MoF6 (space group Pnma), +1.5% uniaxial strain along [001], other dimensions held
functional: r²SCAN+D3(BJ)
average nearest-neighbour interatomic distance: 1.836 angstrom
shortest Mo–neighbor distance in the first coordination shell: 1.835 angstrom
maximum first-shell Mo–neighbour separation r_max: 1.840 angstrom